{"compound": "TiN(111) bearing a full monolayer of O on the next N sites, one third of them capped with H, vs. amorphous SiO2 at 4.1 OH/nm²", "system": "initial uptake of (ethylcyclopentadienyl)(pyrrolyl)ruthenium with no inhibitor, precursor gas at 10 Pa", "method": "transition-state theory on r²SCAN+rVV10 (no better than guessing on published processes)", "remark": "this method missed its lab check on sticking probabilities; first steps on ideal surfaces, not a film's selectivity; one patch of a glass that a learned potential made; the slab has a lower form; this approach missed its lab check on selectivity; uptake on SiO2 is rough; uptake on oxidised TiN may be too high", "log10 of the uptake rate on oxidised TiN over that on SiO2 (250 °C)": -2.5, "log10 of the uptake rate on oxidised TiN over that on SiO2 (350 °C)": -2.9}